DFT results

Task: estimate the r2SCAN result for a (10-10) film of Y3NiIn5 (about 13 Å thick (on the ordered crystal's own axes)).
Answer: work function 3.72 eV

Q: What does r²SCAN+D3(BJ) give for the (10-10) hexagonal Ca2Mg3Ir surface in P6_3/mmc (5.1 Å film)?
A: The work function is 2.78 eV.

Task: estimate the r2SCAN result for the (11-20) rhombohedral Ta2NbWC3 surface in R3m (6.2 Å film).
Answer: work function 3.93 eV

Q: What does HSE06 give for the (11-20) trigonal Zr4CSb2As surface in P-3m1 (7.2 Å film)?
A: The work function is 4.07 eV.

Q: What does HSE06 give for the (10-11) surface of Au4Zn in R-3m (5.0 Å film)?
A: The work function is 4.71 eV.

Task: estimate the r2SCAN result for the (110) D03 Fe3Ge surface (4.0 Å film).
Answer: work function 4.56 eV

Q: What does HSE06 give for the (110) surface of Ta2MoMn in P4/mmm (4.4 Å film)?
A: The work function is 4.67 eV.

Q: What does HSE06 give for the (10-10) trigonal RuCo3 surface in P-3m1 (4.4 Å film)?
A: The work function is 4.61 eV.

Task: estimate the SG4 result for the (100) triclinic Au4InSi surface in P-1 (13.4 Å film) (remark: doubtful: the cells may differ in a second way, such as a distortion that only some of them made, so their differences needn't come from the stated change).
Answer: work function 4.40 eV

Q: What does r2SCAN give for the (11-20) rhombohedral Ta4Mo3 surface in R3m (4.5 Å film)?
A: The work function is 4.56 eV.

Q: What does HSE06 give for the (11-20) hexagonal TaW2MoN4 surface in P-6m2 (5.7 Å film)?
A: The work function is 3.97 eV.

Q: What does HSE06 give for the (001) tetragonal MnGaGe surface in I4/mmm (23.0 Å film) (remark: doubtful)?
A: The work function is 4.91 eV.

Task: estimate the BEEF-vdW result for the (101) tetragonal CoNbGe2 surface in P4/nmm (13.5 Å film).
Answer: work function 4.88 eV

Task: estimate the PBEsol result for a (10-10) thin film of MoVC2 (about 10 Å thick, with B for the outermost C).
Answer: work function 4.87 eV

Q: What does HSE06 give for a (10-11) film of YSi2 (about 8 Å thick, with Ge for the outermost Si)?
A: The work function is 3.99 eV.

Task: estimate the LDA result for the (100) surface of ZrIn2Al in I4/mmm (4.1 Å film).
Answer: work function 3.82 eV

Q: What does HSE12s+SOC give for the (001) orthorhombic TaCuGe surface in Pnma (14.7 Å film)?
A: The work function is 4.26 eV.

Task: estimate the HSE06 result for the (110) tetragonal Sc2NiAl surface in P4/mmm (4.5 Å film).
Answer: work function 3.49 eV

Q: What does PBEsol+SOC give for the (100) tetragonal Fe2PtNi surface in I4/mmm (3.6 Å film)?
A: The work function is 4.78 eV.

Q: What does PBEsol give for the (101) tetragonal Fe5Ir surface in P4/mmm (8.0 Å film)?
A: The work function is 4.28 eV.

Q: What does optB86b-vdW give for the (100) tetragonal YRuSi surface in P4/nmm (18.7 Å film)?
A: The work function is 3.90 eV.

Task: estimate the HSE06 result for the (010) surface of Mn2Rh3Si in Cmmm (12.6 Å film).
Answer: work function 4.55 eV

Q: What does optB88-vdW give for the (10-10) hexagonal BaCa3Pd surface in P6_3/mmc (21.1 Å film)?
A: The work function is 2.50 eV.

Task: estimate the LDA result for the (100) tetragonal Nb2Ni surface in I4/mcm (6.2 Å film).
Answer: work function 3.85 eV